DFT results

[r²SCAN+rVV10] P63/m Si3N4(10-10) on Fd-3m Ge(110): work of separation W_sep = 2.12 J/m², minimum interfacial distance = 1.90 Å, interfacial dipole energy = 1.47 eV
[r²SCAN+rVV10] scandium(III) selenide (001)/cubic lanthanum oxide (110): work of separation W_sep = 1.20 J/m², minimum interfacial distance = 1.91 Å, interfacial dipole energy = 2.07 eV
[r²SCAN+rVV10 with HSE06 band edges] palladium ditelluride (0001) contact on molybdenum trioxide (100) (remark: this method failed a lab check: a barrier's change between two metals on one substrate): barrier height ΦBn = 0.27 eV, barrier height ΦBp = 2.93 eV
[r2SCAN meta-GGA] BaMg on amorphous HfSiO4 (remark: a learned potential made the glass): vacuum work function of the separated metal slab = 2.349 eV
[r²SCAN+rVV10 with HSE06 band edges] SrGa4O7 (100)/chromium nitride (100) heterojunction: VBM of SrGa4O7 relative to CrN = -3.37 eV, CBM of SrGa4O7 relative to CrN = -0.62 eV
[r²SCAN+rVV10] In(101) on LiGaO2(010) (β-NaFeO2 structure) (remark: this method failed a lab check: a work of adhesion's change between two substrates): work of separation W_sep = 0.96 J/m², min(W_sep, 2γ_metal) = 0.96 J/m²
[r²SCAN with HSE06 band edges] YPd3 on GaAs(001) (remark: this method failed its lab check): barrier height ΦBn = 0.73 eV, barrier height ΦBp = 0.50 eV
[r²SCAN+rVV10 with HSE06 band edges] Nb2Se9 (001)/titanium cobalt antimonide (100) heterojunction: VBM of Nb2Se9 relative to TiCoSb = -0.22 eV, CBM of Nb2Se9 relative to TiCoSb = -0.13 eV